First-principles data

According to r2SCAN, Cr2Mn3Ga intermetallic [P-3m1] has a density of 6.53 g cm⁻³, an energy relative to competing phases of 27 meV per atom, a cohesive energy of 3.34 eV atom⁻¹ and a density of states at the Fermi level of 0.60 per eV per atom.
According to r2SCAN, skutterudite rhodium triantimonide has a density of 7.71 g cm⁻³, an energy relative to competing phases of -65 meV per atom, a cohesive energy of 3.71 eV atom⁻¹ and a density of states at the Fermi level of 0.00 per eV per atom. Experiment gives it a density of 7.96 g/cm³ (X-ray density).
According to r²SCAN+rVV10, strontium tin arsenide (Sr14Sn3As12) [R3] has a density of 4.85 g cm⁻³, an energy relative to competing phases of -23 meV per atom and a cohesive energy of 3.80 eV atom⁻¹.
At the PBEsol level, HfMnSb2 [P-3m1] shows a density of 9.27 g cm⁻³, an energy relative to competing phases of 132 meV per atom and a density of states at the Fermi level of 0.67 per eV per atom.